DFT results

Formula  Symmetry  Case  Functional  Computed band gap [eV]
BaCl2  Pnma  -  GLLB-SC  8.7
WAl$_{5}$  No. 182  [0001] axis strained uniaxially by +0.8%  r2SCAN  0.0